At the r2SCAN level, the point defect Ge_In (site 2 of 2) in trigonal La9In3O2 (space group P-3m1, trigonal) (sublattice concentration 1/6) shows a lattice parameter a of 7.192 Å, a c of 8.837 Å, an avg. dopant–NN distance (12 neighbors) of 3.554 Å and a ΔV/V (per-atom volumes) of -1.419 %.